First-principles data

SiFCH3(a) → SiCH3(a) + F(a) on Ti5Si3(0001)-Si/Ti / harmonic transition-state theory on optB88-vdW//rev-vdW-DF2 (remark: the same calculation in rev-vdW-DF2 missed its lab check on barriers; the program warned about an electronic state; the barrier may be too low, as DFT didn't follow the whole path) / log10 k_fwd (s⁻¹) at 200 °C: 11.5 / log10 k_fwd (s⁻¹) at 300 °C: 11.7 / log10 k_fwd (s⁻¹) at 400 °C: 11.9 / log10 kb (s⁻¹ per site, unit coverages) at 300 °C: 4.0